r²SCAN gives La₂CrIr₃P₄ [P4̄m2] (remark: metallic, and in good metals electrons carry most of the heat) a B/G of 1.93, a longitudinal sound velocity vL of 5.16 km/s, a transverse wave speed cT of 2.86 km/s, a mean acoustic wave velocity of 3.18 km/s, a Debye temp. of 367 K and a κph,min of 0.91 W/m-K.